DFT results

crystal	case	functional	remark	⁷¹Ga NMR quadrupolar coupling parameter C_Q [MHz]
a-InGaZnO4 (cooling rate 270 K/ps)	Ga atom (bonded to 4 O at 1.80 to 1.88 Å), undefected host, quenched structure no. 5	HSE06 on r2SCAN geometries	such values missed their lab check; a learned potential made the glass	14.6